Simulation summary

crystal  system  theory  internuclear distance between the most positively charged H and the O bonded to it [Å]  zero-point vibrational energy [kJ mol⁻¹]  CN of Cu
[CuBr(H2O)3] (solvent: water)  distorted tetrahedral, singlet  B3LYP-D4/C-PCM with no outer waters  0.970  185.7  4